An In atom (bonded to 4 O; 3.66 Å from the defect) at interstitial H (charge +1; as a hydroxyl; nearest metals Zn at 2.4 Å, Zn at 2.5 Å, Zn at 2.7 Å, In at 3.1 Å and Ga at 3.4 Å) in InGaZnO$_{4}$ (amorphous, low density, 5.53 g/cm³) was studied in LAK on r²SCAN geometries (remark: such values missed their lab check, which had only other elements; a learned potential made the glass; includes a lasting rearrangement of the glass), where its quadrupole coupling C_Q of ¹¹⁵In equals -248 MHz. The reaction [C2H5O]* + MoO2Cl2 → Cl* + [C2H5O]MoO2Cl at a full inhibitor layer of ethanol (bound by EtOH + OH* → C2H5O* + H2O; 3.4 per nm²), less one molecule per cell, on amorphous SiO$_{2}$ surface bearing 4.1 OH groups per nm² (10 Pa gas pressure, 1.45 nm² cell) was studied in transition-state theory on r²SCAN+rVV10 (remark: not checked against measurements; one patch of a glass that a learned potential made; the slab has a lower form; with estimated vibrations), where its log10 of the net rate per site in s⁻¹, ignoring competing reactions (250 °C) equals -5.3, its log10 of the net rate per site in s⁻¹, ignoring competing reactions (400 °C) equals -4.2 and its log10 of the net rate per site in s⁻¹, ignoring competing reactions (550 °C) equals -3.5.